Ti<sub>6</sub>PdSb<sub>2</sub> (titanium palladium antimonide) (space group P-62m) by optB86b-vdW => near-Fermi-level density of states (DOS, window half-width ≈ 0.2 eV) 0.844 states/eV per atom
TaNbPt2 (space group C2/m), +0.8% biaxial strain in the (001) plane by PBEsol => near-Fermi-level density of states (DOS, window half-width ≈ 0.2 eV) 0.801 states/eV per atom, ΔE vs. the undeformed cell 3.146 meV per atom, mean in-plane normal stress in the tension-positive convention 3.854 GPa
Ta-Au compound TaAu (space group Cmme) by r2SCAN => near-Fermi-level density of states (DOS, window half-width ≈ 0.2 eV) 0.665 states/eV per atom, mean Fermi speed 5.066 10⁵ m/s
Rh-Ni-Zn compound RhNi<sub>3</sub>Zn<sub>4</sub> (space group P4/mmm) by LDA => near-Fermi-level density of states (DOS, window half-width ≈ 0.2 eV) 0.318 states/eV per atom
V<sub>3</sub>TiC<sub>2</sub>Ge<sub>2</sub> (space group P3m1) by vdW-DF2 (remark: doubtful) => near-Fermi-level density of states (DOS, window half-width ≈ 0.2 eV) 0.706 states/eV per atom
Ba<sub>2</sub>TiTaO<sub>6</sub> (barium titanium tantalum oxide) (space group P4/mmm) by vdW-DF-cx => near-Fermi-level density of states (DOS, window half-width ≈ 0.2 eV) 0.221 states/eV per atom
Ta-Cu-Zn compound TaCuZn<sub>2</sub> (space group P4/mmm) by HSE06 => near-Fermi-level density of states (DOS, window half-width ≈ 0.2 eV) 0.291 states/eV per atom, mean Fermi speed 7.805 10⁵ m/s, shear modulus (VRH average) 67.83 GPa, Hill Young's modulus E<sub>H</sub> 174.1 GPa, elastic constant C<sub>11</sub> 251.1 GPa, elastic constant C<sub>12</sub> 72.69 GPa
La<sub>4</sub>Cr<sub>4</sub>SeS (space group C2/m) by PBEsol (remark: not the ground state; doubtful) => near-Fermi-level density of states (DOS, window half-width ≈ 0.2 eV) 0.912 states/eV per atom, shear modulus (VRH average) 34.83 GPa, Hill Young's modulus E<sub>H</sub> 91.93 GPa, ν<sub>VRH</sub> 0.320, v<sub>L</sub> (polycrystal) 4.505 km s⁻¹, v<sub>t</sub> (polycrystal) 2.319 km s⁻¹
VReS3Se (space group P3m1), on the lattice of WReS3Se by LDA => near-Fermi-level density of states (DOS, window half-width ≈ 0.2 eV) 0.892 states/eV per atom, largest atomic spin magnetic moment 0.000 μB
Mg2Cd3Te5 (space group R-3m) by OFR2 => near-Fermi-level density of states (DOS, window half-width ≈ 0.2 eV) 0.294 states/eV per atom
ordered Ta<sub>0.5</sub>Nb<sub>0.5</sub> (space group Cmme), constrained to the TaW lattice by HSEsol => near-Fermi-level density of states (DOS, window half-width ≈ 0.2 eV) 1.082 states/eV per atom, mean Fermi speed 5.420 10⁵ m/s
ordered Ti<sub>0.75</sub>Zr<sub>0.25</sub> (space group P-6m2) by PBEsol => near-Fermi-level density of states (DOS, window half-width ≈ 0.2 eV) 1.109 states/eV per atom, mean Fermi speed 2.217 10⁵ m/s, Drude plasma energy ħω_p averaged over directions 3.189 eV, ab-plane unscreened plasma frequency 3.516 eV, Drude plasma energy ħω_p along the c axis 2.406 eV, orientationally averaged ρλ figure of merit 15.26 10⁻¹⁶ Ω m²